Simulation summary

Cs3Au7 intermetallic [Cmmm, no. 65], (201) face by r2SCAN+rVV10 -> WF 2.74 eV
potassium sodium copper sulfide KNaCu6S4 [R-3m, no. 166], (0001) face by DFT (r2SCAN) -> γ_surf 0.27 J m⁻²
Sc3AsSe3 [Pm-3m] by hybrid DFT (HSE06) -> calculated bandgap 0.24 eV
Nb2ZnAl5 intermetallic [P4/mmm, no. 123] by DFT (r2SCAN) -> formation enthalpy -0.41 eV per atom